Calculated properties

When C₂₀H₁₄Te₂ [C2/c] is calculated with HSE06, the calculated band gap is 3.3 eV.

We ran r²SCAN on Y₂Rh₃GaSi₄ [P-4m2] and found that its intraband plasma frequency is 4.56 eV, its root-mean-square Fermi velocity is 5.78 ×10⁵ m/s, its ρ·λ is 14.4 ×10⁻¹⁶ Ω m², its smallest intraband plasma frequency is 2.66 eV, its largest principal plasma frequency is 5.25 eV and its resistivity × MFP along the best axis is 11.1 ×10⁻¹⁶ Ω m².

When La2Si3O9 [P63/m] is calculated with r²SCAN, the E(VB) − E(VB−1) is 0.12 eV.

When Ca₂NiRhGe₂ [P-4m2] is calculated with r²SCAN, the ρ × λ (worst axis) is 25.5 ×10⁻¹⁶ Ω m² and the spin polarization P of the electric current is 15 %.